Calculated properties

HSE06+D3(BJ) gives PtSe₂Te₂Zr (P3m1) a bulk modulus of 54 GPa.

DFT-PBEsol gives IrPSb (P2₁/c) a bulk modulus of 168 GPa.

rVV10 predicts that Se₇Sn₃TeZr (Pm) has a bulk modulus of 32 GPa.

SevenNet-0+D3(BJ) (machine-learned potential) predicts that SnSbSe3 (R-3) (remark: doubtful: it relaxed to a cell whose proportions differ from the given one's by over 8%) has a bulk modulus of 36 GPa.

MACE-MPA-0 (machine-learned potential) predicts that NbNiV₂ (P4/mmm) has a bulk modulus of 171 GPa.

DFT-PBEsol gives BaLaBS4 (C2/m) a bulk modulus of 47 GPa.

DFT-PBEsol gives Al₂NP (Pmn2₁) a bulk modulus of 119 GPa.

DFT-r2SCAN predicts that SiSn (Pmma) has a bulk modulus of 63 GPa.

DFT-PBEsol gives Y3ZnCu2 (P4/mmm) a bulk modulus of 75 GPa.

DFT (LDA) gives Cs₂N₂S (R3̄m) a bulk modulus of 23 GPa.

MACE-MPA-0 (machine-learned potential) gives Nb2AlMo (P4/mmm) a bulk modulus of 166 GPa.

PET-MAD-S 1.6 (machine-learned potential) gives Al₂RhRu₃Ti₂ (I4̄m2) a bulk modulus of 188 GPa.

DFT-PBEsol predicts that CuLiS₂Se₂SnZn (P1) has a bulk modulus of 54 GPa.

DFT-PBEsol gives As₃Ga₈P₄Sb (P3m1) a bulk modulus of 72 GPa.

DFT-HSE06 predicts that KBeAs (P-6m2) has a bulk modulus of 43 GPa.

SG4 gives BaCuLuSe₃ (Cmcm) a bulk modulus of 54 GPa.

vdW-DF3-opt2 predicts that AuCdLaSb₂ (P3m1) has a bulk modulus of 53 GPa.

DFT-PBEsol gives AuV₂ (C2/m) a bulk modulus of 191 GPa.

MACE-MPA-0 (machine-learned potential) predicts that Rb2CaCd2Te4 (C2/m) has a bulk modulus of 16 GPa.

GAM predicts that As₃BiTl₄ (P4̄3m) has a bulk modulus of 25 GPa.

DFT-PBEsol gives Nb₅Sn (Cmmm) a bulk modulus of 175 GPa.

DFT-PBEsol gives BiLi₂Na (R3m) a bulk modulus of 16 GPa.

DFT-PBEsol predicts that O₆PbRu₂ (P3̄1m) has a bulk modulus of 96 GPa.

DFT (LDA) gives ScSr₂ (I4/mmm) a bulk modulus of 25 GPa.